Calculated properties

Within ωB97X-D3(BJ), gaseous CoI⁺ (quartet, cation of: cobalt monoiodide) is found to have a Co partial atomic charge (Hirshfeld) of 0.77 e, an I partial atomic charge (Hirshfeld) of 0.23 e, a Hirshfeld atomic spin population of cobalt of 2.49 and a Hirshfeld atomic spin population of iodine of 0.51. gaseous Co(CO)2(NO)(NCMe) (name: (acetonitrile)dicarbonyl(nitrosyl)cobalt) was studied in ωB97X-D3(BJ), where its Co partial atomic charge (Hirshfeld) equals 0.02 e, its Hirshfeld group charge per coordinated carbonyl equals -0.01 e, its Hirshfeld charge on the nitrosyl ligand equals -0.20 e and its Hirshfeld charge on the acetonitrile ligand equals 0.20 e. Within ωB97X-D3(BJ), gaseous CoH(CO)2 (name: dicarbonylhydridocobalt) is found to have a Co partial atomic charge (Hirshfeld) of 0.11 e, a H partial atomic charge (Hirshfeld) of -0.19 e, a Hirshfeld group charge per coordinated carbonyl of 0.04 e, a Hirshfeld atomic spin population of cobalt of 1.99, a Hirshfeld atomic spin population of hydrogen of 0.02 and a minimum Hirshfeld spin population of an individual coordinated CO of -0.01. gaseous Co(MeCp)2 (name: bis(methylcyclopentadienyl)cobalt) was studied in ωB97X-D3(BJ), where its Co partial atomic charge (Hirshfeld) equals 0.11 e, its Hirshfeld charge on each methylcyclopentadienyl ligand equals -0.06 e, its Hirshfeld atomic spin population of cobalt equals 0.85 and its Hirshfeld spin population on each methylcyclopentadienyl ligand equals 0.07. gaseous Co(allyl)⁺ (doublet, cation of: (allyl)cobalt) was studied in ωB97X-D3(BJ), where its Co partial atomic charge (Hirshfeld) equals 0.60 e, its stockholder (Hirshfeld) charge of the coordinated allyl equals 0.39 e, its Hirshfeld atomic spin population of cobalt equals 1.53 and its Hirshfeld spin population on the allyl ligand equals -0.53. gaseous CoO(OH)2⁺ (triplet, rearranged, cation of: dihydroxooxocobalt) was studied in ωB97X-D3(BJ), where its Co partial atomic charge (Hirshfeld) equals 0.75 e and its Hirshfeld atomic spin population of cobalt equals 2.66. Within ωB97X-D3(BJ), gaseous CoF2Cl⁻ (quartet, anion of: chlorodifluorocobalt) is found to have a Co partial atomic charge (Hirshfeld) of 0.30 e, a Hirshfeld net atomic charge on each fluorine of -0.42 e, a Cl partial atomic charge (Hirshfeld) of -0.45 e, a Hirshfeld atomic spin population of cobalt of 2.71, a Hirshfeld spin population on each F atom of 0.10 and a Hirshfeld atomic spin population of chlorine of 0.08. gaseous CoCp(OH2) (name: aqua(cyclopentadienyl)cobalt) was studied in ωB97X-D3(BJ), where its Co partial atomic charge (Hirshfeld) equals 0.07 e, its Hirshfeld (stockholder) charge of coordinated cyclopentadienyl equals -0.30 e, its Hirshfeld charge on the aqua ligand equals 0.24 e, its Hirshfeld atomic spin population of cobalt equals 1.86, its Cp spin population (Hirshfeld) equals 0.11 and its Hirshfeld spin population on the aqua ligand equals 0.03. Within ωB97X-D3(BJ), gaseous CoCl(CO)2⁺ (quartet, cation of: dicarbonylchlorocobalt) is found to have a Co partial atomic charge (Hirshfeld) of 0.53 e, a Cl partial atomic charge (Hirshfeld) of -0.11 e, a Hirshfeld group charge per coordinated carbonyl of 0.29 e, a Hirshfeld atomic spin population of cobalt of 2.62, a Hirshfeld atomic spin population of chlorine of 0.28 and a Hirshfeld spin population on each CO ligand of 0.05. gaseous CoBr(CO)⁻ (doublet, anion of: bromo(carbonyl)cobalt) was studied in ωB97X-D3(BJ), where its Co partial atomic charge (Hirshfeld) equals -0.18 e, its Br partial atomic charge (Hirshfeld) equals -0.46 e, its Hirshfeld charge of the carbonyl ligand equals -0.36 e, its Hirshfeld atomic spin population of cobalt equals 1.31, its Hirshfeld atomic spin population of bromine equals 0.02 and its Hirshfeld spin on the bound CO equals -0.33. gaseous CoCl3 (name: cobalt trichloride) was studied in ωB97X-D3(BJ), where its Co partial atomic charge (Hirshfeld) equals 0.41 e, its Hirshfeld net atomic charge on each chlorine equals -0.14 e, its Hirshfeld atomic spin population of cobalt equals 2.92 and its Hirshfeld spin population on each Cl atom equals 0.36. gaseous CoMe2⁺ (triplet, cation of: dimethylcobalt) was studied in ωB97X-D3(BJ), where its Co partial atomic charge (Hirshfeld) equals 0.66 e, its Hirshfeld charge per methyl ligand equals 0.17 e, its Hirshfeld atomic spin population of cobalt equals 2.03 and its Hirshfeld fragment spin population per methyl ligand equals -0.02.